Within GGA-PBEsol, LaMoO4 (I41/amd) is found to have a largest local spin magnetic moment μ_spin of 0.367 μ_B. Within rVV10, GeBrF3 (Cmc2_1, #36) (external pressure of 3 GPa) is found to have a volume of 16.9 Å^3/atom. CoAuNa2O4 (Pm, #6) was studied in PBEsol+U, where its net magnetization equals 0.00 μ_B/atom. Within HSE06+BSE, TiZrThO6 (Cm, #8) (uniaxially strained by +1.6% along [100]) (remark: doubtful) is found to have an exciton binding energy (lowest direct state) of 0.918 eV, a spectral position of the lowest-energy bright exciton of 4.214 eV and a refractive index n at 589 nm with electron-hole interaction of 2.217.